Simulation summary

We ran PBEsol+DMFT on CrPd3 (I4/mmm) (at 7.5 GPa) and found that its largest screened d-shell local moment in the paramagnetic phase is 4.122 μ_B and its maximum short-time (τ = 0) d-shell moment is 4.245 μ_B. When Co$_{3}$Ni$_{4}$ (#139) (at p = 4 GPa) is calculated with PBEsol+DMFT, the largest screened d-shell local moment in the paramagnetic phase is 0.991 μ_B, the maximum short-time (τ = 0) d-shell moment is 1.641 μ_B and the QP mass enhancement is 2.242. We ran PBEsol+DMFT on Mn$_{2}$Pt$_{3}$Ni$_{5}$ (#123) and found that its largest screened d-shell local moment in the paramagnetic phase is 3.447 μ_B and its maximum short-time (τ = 0) d-shell moment is 3.623 μ_B. When C20H12N4NiS8 (P-1) (at 4 GPa) is calculated with PBEsol+DMFT, the largest screened d-shell local moment in the paramagnetic phase is 0.188 μ_B, the maximum short-time (τ = 0) d-shell moment is 0.999 μ_B and the QP mass enhancement is 1.089. When CoNiAg$_{6}$ (#65) is calculated with PBEsol+DMFT, the largest screened d-shell local moment in the paramagnetic phase is 1.768 μ_B and the maximum short-time (τ = 0) d-shell moment is 1.923 μ_B. When NiGe (#198) (-2% axial strain in the [111] direction) is calculated with PBEsol+DMFT, the largest screened d-shell local moment in the paramagnetic phase is 0.041 μ_B, the maximum short-time (τ = 0) d-shell moment is 0.974 μ_B and the QP mass enhancement is 1.185. When MnFe2Pt9 (P4/mmm) is calculated with PBEsol+DMFT (remark: not the ground state), the largest screened d-shell local moment in the paramagnetic phase is 4.034 μ_B and the maximum short-time (τ = 0) d-shell moment is 4.131 μ_B. When Ta$_{2}$WMoN$_{4}$ (#156) (at p = 8 GPa) is calculated with PBEsol+DMFT, the largest screened d-shell local moment in the paramagnetic phase is 0.117 μ_B, the maximum short-time (τ = 0) d-shell moment is 1.646 μ_B and the QP mass enhancement is 1.051.